Computed values

* Nb diffusion along the Σ11 [1$\bar{1}$0] symmetric tilt boundary with a (113) boundary plane in fcc Rh: RPBE (remark: the same calculation in r2SCAN missed its lab check) activation energy including any defect formation (along [1-10]) 2.14 eV, activation energy including any defect formation (along [33-2]) 3.03 eV, activation energy in the easiest direction minus the bulk's -1.29 eV, activation energy in the easiest direction minus the bulk's, plus the segregation energy -1.32 eV